DFT (r2SCAN) run on SrCu2SiS4 (100) surface (I-42m, tetragonal), 12.3 Å film finished: electron affinity = 3.11 eV
HSE12 run on Zr2SeTe3, nanosheet finished: electron affinity = 4.86 eV
N12-SX run on CdHg2S2Se (010) surface (Cmc21, orthorhombic), 3.6 Å film finished: electron affinity = 3.73 eV
DFT (LDA) run on Sr2CaP4 (010) surface (Fdd2, orthorhombic), 12.8 Å film finished: electron affinity = 2.63 eV
HISS run on BiSbTe3 (Pmn21, orthorhombic), nanosheet, 1 layer finished: electron affinity = 4.08 eV
HISS run on BaBi2O4 (R-3m, rhombohedral), nanosheet, 2 layers finished: electron affinity = 1.70 eV
HSE03 run on Ag2AlBSe4 (100) surface (I-4, tetragonal), 14.4 Å film finished: electron affinity = 4.69 eV
hybrid DFT (HSE06) run on Ag2ZnIn2S5 (010) surface (Cm, monoclinic), 6.0 Å film finished: electron affinity = 4.66 eV
DFT (r2SCAN) run on LiBaAlF6 (11-20) surface (P312, trigonal), 10.3 Å film finished: electron affinity = 1.31 eV
DFT (LDA) run on HgZn3S4 (11-20) surface (P3m1, trigonal), 5.8 Å film finished: electron affinity = 4.16 eV
DFT-PBEsol run on SrCuBiSe3 (P21/m), (010) surface, 6.1 Å film finished: electron affinity = 3.66 eV
BEEF-vdW run on HfTi2GeO8 (001) surface (Immm, orthorhombic), 9.8 Å film finished: electron affinity = 5.74 eV